Simulation summary

According to r2SCAN, cubic CrRbCs2H6 (Fm-3m) has an electron DOS mass m_de of 1.6 m₀, a conduction band effective density of states N_c at 300 K of 4.9e+19 cm^-3, an energy difference from the first conduction band to the next with the same spin of 0.05 eV, a valence-band density-of-states effective mass of 40 m₀, a valence band effective density of states N_v at 300 K of 6.4e+21 cm^-3 and a VB1–VB2 splitting in the spin channel of the VBM of 0.00 eV.